First-principles data

ZnSe in R3m, (11-20) surface, 4.0 Å film; r²SCAN; surface energy: 0.33 J/m2 [observed: ZnSe (F-43m): surface energy 0.6 J/m² ((110) face, fracture energy, fracture experiments)]
Ag7Cu3 in Amm2, (010) surface, 7.9 Å film; r²SCAN; surface energy: 1.09 J/m2
ScHf2Zr4 in R-3m, (10-11) surface, 8.2 Å film; HSE06 (remark: doubtful: it includes the strain energy of another functional's geometry); surface energy: 1.84 J/m2
ScPdAu4 in C2/m, (010) surface, 8.6 Å film; HSE12s (remark: doubtful: it includes the strain energy of another functional's geometry); surface energy: 1.18 J/m2
PbCd2Se3 in C2/c, (010) surface, 18.5 Å film; PBEsol; surface energy: 0.39 J/m2
VCr2 in Cmcm, (010) surface, 12.2 Å film; LDA (remark: doubtful: it includes the strain energy of another functional's geometry); surface energy: 3.60 J/m2
Zr6ZnSb2 in P-62m, (10-10) surface, 6.6 Å film; BEEF-vdW (remark: doubtful: it includes the strain energy of another functional's geometry); surface energy: 1.67 J/m2
theta-CuGa2 in P4/mmm, (001) surface, 17.3 Å film; LDA; surface energy: 1.19 J/m2
SrY4Rh5 in P4/mmm, (110) surface, 9.6 Å film; r²SCAN; surface energy: 1.26 J/m2
Ti2Co2Al in P4/mbm, (100) surface, 10.1 Å film; r²SCAN; surface energy: 2.33 J/m2
Zr2MoSi6 in C222, (001) surface, 20.0 Å film; HISS+SOC (remark: doubtful: it includes the strain energy of another functional's geometry); surface energy: 1.91 J/m2
Pd2Cu3Ga8 in Cmmm, (010) surface, 18.4 Å film; PBEsol; surface energy: 1.22 J/m2
PdCu8 in I4/mmm, (100) surface, 15.3 Å film; HSE06 (remark: doubtful: it includes the strain energy of another functional's geometry); surface energy: 1.54 J/m2
layered perovskite Sr2RuO4 in I4/mmm, (001) surface, 12.7 Å film; LDA; surface energy: 0.89 J/m2
Rh2Cu2Zn3 in R-3m, (0001) surface, 6.0 Å film; r²SCAN; surface energy: 1.56 J/m2
MgZn3O4 in C2/m, (001) surface, 11.1 Å film; r²SCAN; surface energy: 0.79 J/m2
Ti6Ta2Mo in P-3, (11-20) surface, 15.7 Å film; SevenNet-l3i5 (machine-learned potential) (remark: doubtful); surface energy: 1.60 J/m2
Ba4Sr3Ca2 in C2/m, (110) surface, 12.5 Å film; vdW-DF3-opt2 (remark: doubtful: it includes the strain energy of another functional's geometry); surface energy: 0.44 J/m2
CeTiGe in P4/nmm, (001) surface, 15.5 Å film; MACE-MPA-0 (machine-learned potential); surface energy: 0.51 J/m2
MgLa2O4 in Cmce, (110) surface, 7.5 Å film; HSE06; surface energy: 1.27 J/m2
TiGeO4 in P21/c, (001) surface, 4.9 Å film; PBEsol+U (remark: doubtful: it includes the strain energy of another functional's geometry); surface energy: 1.29 J/m2
KLi2F3 in I4/mmm, (100) surface, 5.6 Å film; PET-MAD-S 1.6 (machine-learned potential); surface energy: 0.53 J/m2
Y5PtZn4 in P4/mmm, (110) surface, 10.0 Å film; r²SCAN; surface energy: 1.17 J/m2
orthorhombic-I HfO2 in Pbca, (010) surface, 10.0 Å film; PET-OMAD-S (machine-learned potential); surface energy: 1.93 J/m2